Calculations on a film with its surfaces parallel to the (001) planes of Mn3Co2 (t_film ≈ 9 Å, surface ∥ parent {11-21}_hex, Ir replacing the outermost Co) with DFT (PBEsol) (remark: doubtful) yield a workfunction of 4.85 eV.

With DFT (PBEsol), we obtain for a (0 1 0)-oriented surface of Y5S6 (space group C2/m) (17.3 Å slab) a workfunction of 2.97 eV.

With DFT-LDA, we obtain for a (10-11)-oriented surface of BaMg3 (space group P63/mmc) (8.2 Å slab) a workfunction of 3.07 eV.

Calculations on a (001) film of Au4Ag3In2 (about 8 Å thick (on the ordered crystal's own axes), with Sn for the outermost Ag) with DFT-LDA yield a workfunction of 4.76 eV.

Calculations on the (100) surface of Mg2Ga2Al3 (space group C2/m) (9.4 Å film) with DFT-LDA yield a workfunction of 4.08 eV.

With DFT-LDA, we obtain for a (100) film of CaScTaIr2 (about 9 Å thick) a workfunction of 3.08 eV.

With optB88-vdW, we obtain for a (0 0 1)-oriented surface of Pd5AuIn6 (space group P2/m) (20.9 Å slab) a workfunction of 4.71 eV.

With GAM, we obtain for a (0 1 0)-oriented surface of Au4Cu5Zn (space group C2/m) (5.8 Å slab) a workfunction of 4.51 eV.

With hybrid DFT (HSE06), we obtain for a (1 0 0)-oriented surface of Au3Sn4 (space group C2/m) (7.5 Å slab) a workfunction of 4.36 eV.

Calculations on a film with its surfaces parallel to the (100) planes of YHfSb (thickness ≈ 8 Å, indices referred to the ordered cell, Lu substituted for the outermost Y) with hybrid DFT (HSE06) yield a workfunction of 3.90 eV.

Calculations on a (1 0 0)-oriented surface of D023 MgAg3 (8.1 Å slab) with DFT (PBEsol) yield a workfunction of 4.06 eV.

Calculations on the (100) surface of MgNi6In5 (space group C2/m) (19.6 Å film) with DFT (PBEsol) yield a workfunction of 4.61 eV.

With hybrid DFT (HSE06), we obtain for a film with its surfaces parallel to the (10-11) planes of LaZn2As2 (thickness ≈ 10 Å, indices referred to the ordered cell, Li substituted for the outermost Zn) a workfunction of 2.63 eV.

Calculations on a (1 0 1)-oriented surface of MgSc5Zn4 (space group P4/mmm) (9.7 Å slab) with DFT (r2SCAN) yield a workfunction of 3.66 eV.

With vdW-DF, we obtain for a (1 1 0)-oriented surface of Ti4PdS8 (space group I-4m2) (9.9 Å slab) (remark: doubtful) a workfunction of 5.38 eV.

With DFT (PBEsol), we obtain for a (1 1 0)-oriented surface of Hf3CuC (space group Cmcm) (9.5 Å slab) a workfunction of 3.25 eV.

With r2SCAN+SOC, we obtain for the (110) surface of V3W3N4 (space group P4mm) (8.2 Å film) a workfunction of 3.56 eV.

With DFT (PBEsol), we obtain for the (100) surface of B5P2AsSb2 (space group C2) (3.8 Å film) (remark: doubtful) a workfunction of 4.64 eV.

Calculations on a (10-10)-oriented surface of Ba2Al (space group P-62m) (22.7 Å slab) with DFT-LDA yield a workfunction of 0.64 eV.

With DFT (r2SCAN), we obtain for the (100) surface of Fe2Pt2Ni3 (space group C2/m) (4.1 Å film) a workfunction of 4.68 eV.

With DFT (r2SCAN), we obtain for a (0 0 1)-oriented surface of Co2Ni3Al2 (space group C2/m) (11.2 Å slab) a workfunction of 4.16 eV.

With DFT (r2SCAN), we obtain for a (0 0 1)-oriented surface of WAg (space group Cmme) (9.3 Å slab) a workfunction of 4.57 eV.

With r2SCAN+SOC, we obtain for the (010) surface of Nb2CuSi2 (space group Immm) (12.9 Å film) a workfunction of 4.48 eV.

Calculations on the (100) surface of CeScSb (space group I4/mmm) (8.8 Å film) with DFT (PBEsol) yield a workfunction of 3.21 eV.